Task: estimate the DFT-r2SCAN result for a bromine dopant on an oxygen site (Br_O) in monoclinic hafnium oxide (O site, CN = 3 (Hf), d_avg = 2.08 Å, M = 0 μB (q = +3), 1 μB (q = +2)) (remark: it has rearranged away from the named sites; one charge is never the lowest (negative U); the host also self-traps holes; such barriers missed their lab check, and real ones can be far lower).
Answer: classical thermal barrier for hole capture from the 1D configuration-coordinate model, starting charge state +2 0.35 eV